Calculations on the (115) surface of Ni15Zn4Al (space group P4/mmm) with RPBE yield a RPBE molecular adsorption energy of H2O of -0.13 eV.
With RPBE, we obtain for the (111) surface of Sn2InGe4Te8 (space group P-1) a RPBE molecular adsorption energy of H2O of -0.09 eV.
With RPBE, we obtain for the (0001) surface of manganese germanide (Mn5Ge3) (space group P63/mcm) a RPBE molecular adsorption energy of H2O of -0.56 eV.
Calculations on the (010) surface of Sc5GeSe5 (space group C2/m) with RPBE yield a RPBE molecular adsorption energy of H2O of -0.52 eV.
Calculations on the (021) surface of CaHf3N4 (space group Cmmm) with RPBE yield a RPBE molecular adsorption energy of H2O of -0.40 eV.
Calculations on the (110) surface of In2AsS (space group P4/mmm) with RPBE yield a RPBE molecular adsorption energy of H2O of -0.14 eV.
Calculations on the (10-10) surface of Ti2GeC MAX phase (space group P63/mmc) with RPBE yield a RPBE molecular adsorption energy of H2O of -0.47 eV.
With RPBE, we obtain for the (100) surface of AgMg3O4 (space group Pm-3m) a RPBE molecular adsorption energy of H2O of -0.43 eV.
With RPBE, we obtain for the (0001) surface of titanium gallium germanide (Ti6GaGe) (space group P-6m2) a RPBE molecular adsorption energy of H2O of -0.48 eV.